AuInSn [F-43m] | r2SCAN | ρ(300 K) 12.2 uOhm cm
ordered TaGe0.5Si1.5 [Cm], on the lattice of W2GeSi3 | r2SCAN | ρ(300 K) 8.4 uOhm cm [measured: unstrained TaGe0.5Si1.5 (alloy, P6222): resistivity 73 μΩ cm (298 K)]